First-principles data

Formula & Space group & Case & Functional & Result \\
\hline
Li2CO3·H2O & C2/c & - & HSE06+D3 & volume 8.9 A^3/atom \\
Mg7Cd5O12 & No. 164 & - & r²SCAN & volume 10.9 A^3/atom \\
Ag2CdGeS4 & Pc & - & HSEsol & net magnetization 0.00 μB/atom \\
Ge23N32Te & No. 166 & spin-paired calculation & r2SCANh & theoretical density 6.65 g/cc \\